| Compound | Case | Theory | Remark | Result |
|---|---|---|---|---|
| bare Ru(0001) as against amorphous HfO2 with 6.7 × 10¹⁴ OH/cm² | initial uptake of (ethylcyclopentadienyl)(pyrrolyl)ruthenium with no inhibitor, under 10 Pa of precursor | transition-state theory on r2SCAN+rVV10 (no better than guessing on published processes) | this method missed its lab check on sticking probabilities; first steps on ideal surfaces, not a film's selectivity; one patch of a glass that a learned potential made; the limits are for a further step that takes 1 s or no time; this approach missed its lab check on selectivity; uptake on HfO2 may be too high; uptake on Ru(0001) may be too high | lower limit of the common logarithm of the Ru(0001)-to-HfO2 uptake-rate ratio at 250 °C 0.0; upper limit of the common logarithm of the uptake rate on Ru(0001) divided by that on HfO2, 250 °C 6.3 |
| CaCu5-type LaCu5 | - | RPBE | not checked against measurements | (ρ₀λ)_a, constant mean free path 14.5 ×10⁻¹⁶ Ω m²; ρ₀λ product along c (constant mean free path approximation) 6.71 ×10⁻¹⁶ Ω m²; direction-averaged ρ₀λ product (constant mean free path approximation) 10.5 ×10⁻¹⁶ Ω m² |